Simulation summary

| Compound | Method | Remark | Log10 of the forward rate constant in s⁻¹ (200 °C) | Log10 of the forward rate constant in s⁻¹ (300 °C) | Log10 of the forward rate constant in s⁻¹ (400 °C) | Log10 of the backward rate constant in s⁻¹ (300 °C, per site at unit coverages) | Log10 of the reaction probability per collision from the gas (300 °C) |
|---|---|---|---|---|---|---|---|
| the reaction Al(CH3CH(CH2)CH3)F2* → Al(CH3CH(CH2)CH3)F* + F* on Al/Co-terminated CoAl(110) | harmonic transition-state theory on optB88-vdW//rev-vdW-DF2 | the same calculation in rev-vdW-DF2 missed its lab check on barriers | 5.6 | 6.9 | 7.9 | 12.0 | 0.0 |